{"formula": "alpha-quartz silica", "case": "carbon at the silicon position adjacent to the oxygen self-interstitial (C_{Si}–O_{i}), charge state 0", "xc": "r²SCAN", "Bader charge of O (one atom 0.7 Å from the defect's centre) [e]": -0.61, "Bader charge of O (mean over 2 atoms 1.7 Å from the defect's centre) [e]": -1.39, "Bader charge of O (one atom 1.8 Å from the defect's centre, the lower in value of 2 sorts there) [e]": -1.38, "Bader charge of O (one atom 1.8 Å from the defect's centre, the higher in value of 2 sorts there) [e]": -0.79, "Bader charge of Si (one atom 2.6 Å from the defect's centre) [e]": 3.23, "Bader charge of Si (one atom 3.0 Å from the defect's centre) [e]": 3.21}